compound & method & first-neighbour Co distance at the step foot [Å] & Bader charge at the foot of the step [e] & absolute value of the Hirshfeld magnetic moment at the step's foot [Bohr magnetons] \\
\hline
single gold adatom at the B-type step edge, with its triangular microfacet, on cobalt (0001) & RPBE & 2.67 & -0.42 & 0.10 \\